Computed values

Crystal & Space group & System & Theory & Result \\
\hline
BaSi4O9 & P-6c2 & - & rigid-ion Morse (force field) & G$_H$ 51.87 GPa; VRH Young's modulus 136.8 GPa; elastic modulus C$_{11}$ 205.6 GPa; elastic modulus C$_{12}$ 64.90 GPa; elastic modulus C$_{13}$ 81.79 GPa; elastic modulus C$_{33}$ 281.5 GPa \\
ZrPt7 & Fm-3m & +1.5% uniaxial strain along [111] & v2-sregTM & theoretical energy gap 0.00 eV \\